Calculated properties

Formula & Space group & System & Method & Result \\
\hline
Cu3Ni3Sn2 & #160 & at 3 GPa & rVV10 & density of states within about 0.2 eV of the Fermi level 0.444 states/eV per atom \\
Al2TaBiO8 & P2 & - & PBE & electron effective mass 0.50 m_e \\
MoNb & #65 & -3% (001) biaxial strain & PBE & density of states within about 0.2 eV of the Fermi level 0.617 states/eV per atom; mean Fermi velocity 7.550 10⁵ m/s; energy relative to the unstrained cell 30.39 meV/atom; mean in-plane stress, positive in tension -9.963 GPa \\
Al2LaLu5O12 & #8 & - & r2SCAN & electron effective mass 0.41 m_e \\